Formula	Space group	Case	Theory	Result	experiment
Sn3Zr2Se10	C2/m, monoclinic	+0.8% [010] uniaxial strain	r2SCAN+D3(BJ)	lattice constant a 14.01 Å; lattice constant b 3.835 Å; lattice constant c 14.69 Å; density 5.594 g/cm³; mean distance to the nearest neighbour 2.684 Å; shortest distance from Zr to its first shell of neighbours 2.641 Å	-
SnSi2O6	C222	+1.2% biaxial strain in the (001) plane	r²SCAN	lattice constant a 5.251 Å; lattice constant b 9.669 Å; lattice constant c 5.775 Å; density 3.068 g/cm³; mean distance to the nearest neighbour 1.649 Å; shortest distance from O to its first shell of neighbours 1.612 Å	-
Cu11Rh	C2/m, monoclinic	-	r²SCAN	lattice constant a 8.469 Å; lattice constant b 7.694 Å; lattice constant c 4.382 Å; density 9.501 g/cm³; mean distance to the nearest neighbour 2.514 Å; β of the conventional cell 101.0 °	-
Si2GeC3	Cm	+1.6% biaxial strain in the (100) plane	r²SCAN	lattice constant a 31.13 Å; lattice constant b 3.178 Å; lattice constant c 5.502 Å; density 4.087 g/cm³; mean distance to the nearest neighbour 1.907 Å; shortest distance from Ge to its first shell of neighbours 1.956 Å	-
Sc5LuSe4S4	P-1, triclinic	-	r²SCAN	lattice constant a 6.525 Å; lattice constant b 7.505 Å; lattice constant c 7.582 Å; density 4.592 g/cm³; mean distance to the nearest neighbour 2.640 Å	-
BaAg2GeS4	I222	-	PBEsol	lattice constant a 6.664 Å; lattice constant b 6.897 Å; lattice constant c 7.949 Å; density 5.035 g/cm³; mean distance to the nearest neighbour 2.408 Å	BaAg2GeS4 (tetragonal, I-42m): density = 4.93 g/cm³ (calculated from X-ray cell)
Rb2NaMnH6	P-3m1	-	PBEsol	lattice constant a 5.943 Å; lattice constant c 5.618 Å; density 2.463 g/cm³; mean distance to the nearest neighbour 1.964 Å	-
Mn2C	Pnnm, orthorhombic	-0.8% [010] uniaxial strain	PBEsol	lattice constant a 4.353 Å; lattice constant b 4.575 Å; lattice constant c 2.801 Å; density 7.255 g/cm³; mean distance to the nearest neighbour 1.913 Å; shortest distance from C to its first shell of neighbours 1.913 Å	-
Pb3MgS2SeTe	I4mm, tetragonal	+0.8% [110] uniaxial strain	r²SCAN	lattice constant a 6.020 Å; lattice constant c 25.02 Å; density 6.713 g/cm³; mean distance to the nearest neighbour 2.772 Å; shortest distance from Mg to its first shell of neighbours 2.463 Å; longest distance from Mg to its first shell of neighbours 2.580 Å	-
h-RuZrP	P-62m, hexagonal	biaxially strained by +1% in the (11-20) plane	r²SCAN	lattice constant a 6.483 Å; lattice constant c 3.844 Å; density 8.024 g/cm³; mean distance to the nearest neighbour 2.541 Å; shortest distance from Ru to its first shell of neighbours 2.466 Å; longest distance from Ru to its first shell of neighbours 3.050 Å	unstrained RuZrP (Fe2P type, P-62m): a = 6.459, c = 3.778 Å (298 K)
SnBa3S4	P4/mmm, tetragonal	-	r²SCAN	lattice constant a 4.457 Å; lattice constant c 12.56 Å; density 4.383 g/cm³; mean distance to the nearest neighbour 3.057 Å	-
ScLaO2Se	Cmcm, orthorhombic	+2.4% [100] uniaxial strain	HSE06	lattice constant a 5.595 Å; lattice constant b 12.19 Å; lattice constant c 5.351 Å; density 5.364 g/cm³; mean distance to the nearest neighbour 2.350 Å; shortest distance from La to its first shell of neighbours 2.411 Å	-
V3B2	P4/mbm, tetragonal	biaxially strained by +1.6% in the (001) plane	r²SCAN	lattice constant a 5.797 Å; lattice constant c 2.980 Å; density 5.784 g/cm³; mean distance to the nearest neighbour 2.105 Å; shortest distance from B to its first shell of neighbours 1.810 Å; longest distance from B to its first shell of neighbours 1.810 Å	unstrained V3B2 (P4/mbm): a = 5.746, c = 3.032 Å; unstrained V3B2 (U3Si2 type, P4/mbm): density = 5.6 g/cm³
RuNiF6	P312, trigonal	-	r²SCAN	lattice constant a 4.816 Å; lattice constant c 4.605 Å; density 4.914 g/cm³; mean distance to the nearest neighbour 1.942 Å	-
Ir2Fe	C2/m, monoclinic	parallel (FM) spin order	PBEsol	lattice constant a 9.648 Å; lattice constant b 2.686 Å; lattice constant c 6.249 Å; density 18.67 g/cm³; mean distance to the nearest neighbour 2.581 Å	-
PtNi2IrSc2	C2/c, monoclinic	-	r²SCAN	lattice constant a 9.131 Å; lattice constant b 5.018 Å; lattice constant c 8.435 Å; density 10.87 g/cm³; mean distance to the nearest neighbour 2.586 Å; β of the conventional cell 110.0 °	-